Computed values

Task: estimate the r2SCAN meta-GGA result for an O atom (bonded to 2 In and 2 Ga; 3.54 Å from the defect) at an O vacancy holding one H (charge -1; as H on metal; the missing O was bonded to 1 In, 1 Ga and 2 Zn; nearest metals Zn at 1.8 Å, Zn at 1.9 Å, Ga at 2.1 Å, In at 2.4 Å and In at 3.4 Å) in amorphous In-Ga-Zn-O (In:Ga:Zn = 2:3:1) (remark: such values missed their lab check; a learned potential made the glass; metals trap two of the electrons, and in HSE06 such forms are almost never as stable as charge +1).
Answer: oxygen-17 quadrupolar coupling C_Q 3.03 MHz and EFG asymmetry parameter η 0.49

Task: estimate the rev-vdW-DF2 result for the reaction Ru(CH2CHCHCH2)(PhEt)* + O* → Ru(cyclo[C(CHCH3)CHCHCHCHCH])(CH2CHCHCH2)* + OH* on Ru(0001) precovered with 5.0 O per nm² (1.59 nm² cell, PhEt: ethylbenzene) (remark: this method missed its lab check on clean surfaces' barriers; a pose with a barely broken bond is lower; an adsorbed state may be short-lived).
Answer: barrier height from the separately adsorbed reactants 1.03 eV

Task: estimate the r2SCAN + T-matrix and Boltzmann transport result for interstitial Co in wurtzite AlN (P63mc) (charge +1, 2 unpaired electrons, no free-carrier scattering, averaged over directions) (remark: this method missed its lab check on dopants that give free carriers; the defect's scattering is probably a little low; leaves out scattering by the defect's spin or reorientation).
Answer: lattice thermal conductivity (LTC) with 1 × 10^17 defects/cm^3 at T = 300 K 344 W/(m·K), lattice thermal conductivity (LTC) with 1 × 10^18 defects/cm^3 at T = 300 K 337 W/(m·K), lattice thermal conductivity κ$_{l}$ (300 K, 1e19 defects/cm³) 288 W/(m·K), 300 K lattice thermal conductivity at a defect density of 1E20 cm-3 155 W/(m·K) and lattice thermal conductivity κ$_{L}$ (300 K, 1e21 defects/cm³) 52.7 W/(m·K)

Task: estimate the PBEsol ΔSCF on r2SCAN geometries result for a gallium atom occupying a silicon lattice site adjacent to the carbon self-interstitial in 4H-SiC (P6$_{3}$mc, hexagonal) (4H polytype, charge +1, on the Si site with 4 C at 1.89 to 1.90 Å and the C site with 4 Si at 1.89 Å, atom: Si with 4 C at 1.85 to 1.87 Å, 2.6 Å from the defect) (remark: such values missed their lab check; the frozen core may make Si's shifts 10 to 20% too large).
Answer: silicon 2p core-electron binding energy minus its value at the same site in the defect-free lattice 0.75 eV and Si 2p binding energy minus its site-averaged value in the defect-free lattice 0.78 eV

Task: estimate the rev-vdW-DF2 result for the reaction CH3* → CH2* + H* on Si-terminated TaSi2(10-12) precovered with 7.9 CH3 per nm² (lateral cell area: 1.53 nm²) (remark: this method missed its lab check on clean surfaces' barriers; the surface itself rearranges; the layer rearranges into a higher form than its reference, and a lower one may exist; the layer has a lower arrangement that the search missed).
Answer: activation energy from the adsorbed reactant 0.56 eV

Task: estimate the r2SCAN with HSE06 band edges result for Y on Ga's site in Ga7AlAs8 (F-43m) (an ordered alloy, on the 24g site with 4 As neighbours at a mean 2.46 Å).
Answer: stable dopant charge state q (the only one) 0.00 e

Task: estimate the PBEsol on r2SCAN geometries result for Co impurity in Pd$_{2}$Si (P-62m, hexagonal) (Δμ$_{i}$ ≤ 0 and vacancy E$_{f}$ ≥ 0 as the only bounds on the rich limits, no limits from other compounds) (remark: not checked against measurements; this route is in doubt).
Answer: Pd-rich equilibrium activation enthalpy of interstitial diffusion, with its most stable site as the zero of energy 2.41 eV and Si-rich equilibrium activation enthalpy of interstitial diffusion, with its most stable site as the zero of energy 3.54 eV

Task: estimate the HISS result for a-In-Mg-O (In:Mg = 5:1) containing an H_i defect (N = 145 atoms, sample 6, E$_{F}$ − E$_{CBM}$ = 0, with respect to ½H$_{2}$) (remark: a learned potential made the glass; not checked against measurements; includes a lasting rearrangement of the glass).
Answer: formation energy of a hydroxyl with two nearby trapped electrons at the most stable site in charge state -1 0.17 eV

Q: What does r2SCAN meta-GGA give for an O atom (bonded to 1 Ga and 2 Zn; to 1 Ga and 3 Zn without the defect; 3.26 Å from the defect) at interstitial H (charge -1; as H on metal; nearest metals Zn at 1.7 Å, Zn at 1.7 Å, Ga at 2.9 Å, Zn at 3.1 Å and Ga at 3.4 Å) in amorphous In-Ga-Zn oxide (In:Ga:Zn = 1:3:6) (remark: such values missed their lab check; a learned potential made the glass; usually not the lowest form at this charge)?
A: The oxygen-17 quadrupolar coupling C_Q is 4.79 MHz and the EFG asymmetry parameter η is 0.72.

Task: estimate the HISS result for one H sitting in an O vacancy of amorphous In-Ti oxide having In:Ti = 5:1 (E$_{F}$ = E$_{CBM}$, μ referenced to ½O$_{2}$ and ½H$_{2}$) (remark: a learned potential made the glass; not checked against measurements; single trapped electrons weren't searched, and may be lower in hybrids).
Answer: formation energy spread (1σ) over sites at charge +1 0.36 eV

Q: What does r2SCAN meta-GGA give for an O atom (bonded to 2 In and 1 Ga; 3.56 Å from the defect) at interstitial H (charge -1; as a hydroxyl; nearest metals In at 2.6 Å, In at 2.6 Å, Ga at 2.7 Å, In at 2.7 Å and Ga at 3.0 Å) in amorphous In-Ga-Zn-O (In:Ga:Zn = 3:2:1) (remark: such values missed their lab check; a learned potential made the glass; it may ionize in a larger cell; metals trap two of the electrons, and in HSE06 such forms are almost never as stable as charge +1)?
A: The oxygen-17 quadrupolar coupling C_Q is 4.63 MHz and the EFG asymmetry parameter η is 0.79.

Task: estimate the r2SCAN meta-GGA result for a freestanding 5.38-nm-thick (001)-oriented thin film of Al$_{3}$Zr (I4/mmm, tetragonal) (D0₂₃, 37 atomic layers, symmetric Al termination, cleaved 2.14 Å above the next Al–Zr plane).
Answer: optimized spacing between layers 1 and 2, counted from the top surface 2.088 angstrom, optimized spacing between layers 2 and 3, counted from the top surface 0.054 angstrom and optimized spacing between layers 3 and 4, counted from the top surface 2.062 angstrom